DFT results

tetragonal Au4Cu3Ni2 (space group I4/mmm, No. 139); r²SCAN (remark: the magnetic order is undecided); largest atom-resolved magnetic moment 0.74 μB; spontaneous magnetization 0.12 T; absolute DOS spin polarization at EF 42 %; energy gain of the FM state over the most stable alternative spin configuration 3 meV per magnetic atom
monoclinic AlMgGeN3 (space group P2_1, No. 4); r²SCAN; density ρ 4.07 g/cm3; energy above the convex hull of competing phases 15 meV per atom; E_coh per atom 4.94 eV/atom
C11b moly disilicide, (110) surface; GGA-PBEsol; WF 4.24 eV [experimental value: MoSi2 (I4/mmm): work function = 4.5 eV (approximate mid-value of reported values)]
rhombohedral La2SbSe (space group R-3m, No. 166), (10-17) surface; r²SCAN; WF 2.91 eV
rhombohedral Ti2CO (space group R-3m, No. 166); r²SCAN; modulus of rigidity 147 GPa; elastic modulus 366 GPa
MgCo2O3 (space group I4/mmm); r2SCAN+U; magnetic moment per atom 0.00 Bohr magnetons per atom
Ge3As6S (space group P21/m); r2SCAN+rVV10; atomic volume 25.4 A^3/atom
1T-TiSe2 (space group P-3m1), no spin; r2SCAN+rVV10; formation energy from the elements -1.30 eV/atom